compound, symmetry, case, theory, remark, result
a-InZnO (In:Zn = 1:2), -, "H atom (neighbours Zn at 1.61 Å (which has 3 O), Zn at 1.87 Å (4 O); nearest O at 2.53 and 2.53 Å) at an O vacancy with one H 2.4 Å away (charge -1; as H on metal; the missing O was bonded to 2 In and 2 Zn; the metals nearest to the vacant site are In at 1.8 Å, Zn at 2.2 Å, In at 2.4 Å, Zn at 2.4 Å and Zn at 3.5 Å)", LAK on r²SCAN geometries, "such values missed their lab check, which had only other elements; a learned potential made the glass; it may ionize in a larger cell; metals trap two of the electrons, and in HSE06 such forms are almost never as stable as charge +1", NQCC C_Q for ²H 0.062 MHz; electric field gradient asymmetry parameter 0.24
zinc-blende cadmium telluride, "F-43m, cubic", "Ni_{Cd}, with the pure elements as reservoirs", r²SCAN+rVV10 with HSE06 band edges, not checked against measurements, midgap formation energy 1.49 eV; thermodynamically stable charge state at EF = E_VBM + Eg/2 0.00 e